First-principles data

crystal  symmetry  system  theory  remark  ΔE relative to C2/m (form 1) [meV/atom]
monoclinic CrAsS₄  C2/m  started as C2  LDA  doubtful: it includes the strain energy of another functional's geometry  0.120